Computed values

Crystal; Space group; System; Functional; Remark; Ionization energy [eV]; observed
InGa2As3; P3m1; (11-20) surface, 8.3 Å film; PBE; -; 4.96; -
indium antimonide; -; (110) surface plane, thickness t = 6.9 Å; PBE; -; 4.55; ionisation energy 4.77 eV (single crystal, (110) face, 300 K, p-type, 5e14 cm-3, photoelectric emission)
W2MoS3Te3; -; isolated sheet; PBEsol; doubtful; 5.75; -
Ga3AlAs4; Cm; (010) surface, 5.9 Å film; LDA; -; 5.55; -
AlIn2PSb2; P3m1; (11-20) surface plane, thickness t = 6.5 Å; LDA; -; 5.13; -
Nb3N5; Cmcm; (001) surface, 10.3 Å film; PBE; -; 4.77; -
ordered Sn0.25Si0.25Ge0.5; P3m1; (11-20) surface plane, 8.2-Å-thick slab passivated with hydrogen; LDA; -; 4.82; -
ordered InAs0.2Sb0.8; I-4m2; (100) surface plane, thickness t = 7.0 Å; r²SCAN; -; 4.82; -
Ga2PSb; P3m1; (11-20) surface, 6.1 Å film; r²SCAN; -; 5.24; -
ordered Ga0.2Al0.8Sb; Imm2; (100) surface plane, thickness t = 8.7 Å; HSE06; -; 5.24; -
ordered InSe0.5S0.5; Cm; isolated sheet, thickness of 2 layers; r2SCAN+D3(BJ)-ATM; doubtful; 6.16; -
cubic strontium fluoride; -; (111) surface plane, thickness t = 10.0 Å; PBEsol; -; 7.73; SrF2 (Fm-3m): ionisation energy 10.96 eV (printed as work function, Fermi energy plus half the gap)
CaKCO3F; P-6m2; (11-20) surface plane, thickness t = 7.7 Å; vdW-DF-cx; -; 5.66; -
PbCdSSe; R3m; (11-20) surface plane, thickness t = 8.2 Å; PBE; -; 4.84; -
cubic potassium borohydride; F-43m; (110) surface plane, thickness t = 7.1 Å; HSE06+D3(BJ); -; 7.27; -
Th2S3-type titanium(III) oxide; -; (100) surface plane, thickness t = 3.9 Å; PBEsol; -; 4.47; -
ordered MgS0.5Se0.5; R-3m; (11-20) surface plane, thickness t = 3.8 Å; PBE; -; 5.34; -
A-type yttrium oxide; -; (11-20) surface plane, thickness t = 3.7 Å; PBEsol; -; 4.67; -
As2S3; -; neutral S vacancy (site 2 of 2) in a sheet, 30-atom cell; revPBE+D3(BJ); -; 5.69; -
9R-zinc sulfide; R3m; (11-20) surface plane, thickness t = 7.5 Å; PBE; -; 6.31; ZnS (phase not stated): ionisation energy 7.5 eV
lead sulfite; Pnma; (001) surface plane, thickness t = 10.2 Å; LDA; -; 6.23; -
Al2Ga2Sb3As; R3m; (11-20) surface plane, thickness t = 4.3 Å; PBE; -; 5.08; -
WSSe; P-3m1; isolated sheet, 1 ML; PBE; doubtful; 4.97; -
wurtzite CdTe; P63mc; (10-10) surface, 16.2 Å film; r²SCAN; -; 5.54; CdTe (F-43m): ionisation energy 5.8 eV
tin monoxide; Pmn21; isolated sheet, thickness of 2 layers; optB86b-vdW; -; 5.31; SnO (P4/nmm): ionisation energy 4.65 eV (film, p-type, measured in air, photoelectron spectroscopy in air)
SnPbBr4; C2/m; isolated sheet, thickness of 2 layers; rev-vdW-DF2; -; 6.65; -
ordered WS1.5Se0.5; Cm; isolated sheet, thickness of 2 layers; PBE+D3(BJ); doubtful; 5.08; -
lithium aluminate; P41212; (001) surface plane, thickness t = 6.3 Å; LDA; -; 6.66; -
ordered Hg0.8Zn0.2Te; I-4m2; (100) surface plane, thickness t = 9.3 Å; PBE; -; 4.99; -
ordered PbS0.75Te0.25; C2/m; (100) surface plane, thickness t = 14.2 Å; PBE; -; 5.42; -
Li4C2PN3; Amm2; (110) surface, 4.0 Å film; PBE; -; 4.91; -
hafnium oxide; -; (100)-oriented film, thickness t ≈ 10 Å; PBE; -; 7.00; -